First-principles data

Crystal, Space group, Case, Method, Remark, "Change in relaxed cleavage energy per aluminum atom (energy of segregation from the crystal to the cleaved surface, negative means embrittlement) [eV]", Relative change in relaxed W_sep vs. the pure crystal [%]
iridium, #225, "(111) cleavage through a layer of substitutional Al on Ir sites, Al coverage 3.91 atoms nm⁻² or 1 per 4 primitive 1×1 cells, no net cell charge, cleavage through a 2.22 Å interlayer gap", PBEsol on rescaled r2SCAN geometries, the same calculation in r2SCAN missed its lab check, -0.13, -1.6